{"compound": "VPd₆Cu₅", "space_group": "Cmmm, #65", "method": "r2SCAN", "shortest V–Pd bond length [Å]": 2.60, "shortest Pd–Cu bond length [Å]": 2.61}
{"compound": "Ti4ZnC2Bi", "space_group": "P-6m2", "method": "r2SCAN", "shortest Ti–C bond length [Å]": 2.13, "shortest Ti–Zn bond length [Å]": 2.86, "shortest Ti–Bi bond length [Å]": 3.02}